1. CuCoBa₂O₆ [P3̄m1]: PBEsol (remark: doubtful: the cell and its end members may not have kept one structure) ΔH_mix relative to BaCoO₃ (P63/mmc) and BaCuO₃ (P63/mmc) 3.279 meV per atom